Calculated properties

According to hybrid DFT (HSE06), a substitutional lithium impurity at the gallium site in wurtzite gallium mononitride (charge 0, spin 1, about Cs symmetry, nucleus: Ga with 4 N at 1.94 to 1.95 Å, 3.54 Å from the atom with the most spin) (remark: the isotropic part lacks core polarization) has a principal ⁶⁹Ga hyperfine value (smallest in size) of -5.69 MHz, a principal ⁶⁹Ga hyperfine value (middle in size) of -6.40 MHz and a principal ⁶⁹Ga hyperfine value (largest in size) of -6.50 MHz.